## glassy InGaZnO₄, Ga atom (bonded to 5 O; to 4 O without the defect; 2.56 Å from the defect) at an O vacancy holding two H (charge +2; as one H on metal and a hydroxyl; the missing O was bonded to 1 In and 2 Ga; nearest metals Ga at 1.9 Å, Ga at 2.1 Å, In at 2.3 Å, Zn at 2.9 Å and Zn at 3.1 Å)
HSE06 on r2SCAN geometries results
remark: such values missed their lab check; a learned potential made the glass; includes a lasting rearrangement of the glass
⁷¹Ga quadrupole coupling C_Q (eQV_zz/h): -29.9 MHz